[r²SCAN+rVV10] Na2HfSnTe4 [P2/m, #10]: NN Hf–Te separation = 2.88 Å, NN Sn–Te separation = 3.09 Å, NN Na–Te separation = 3.14 Å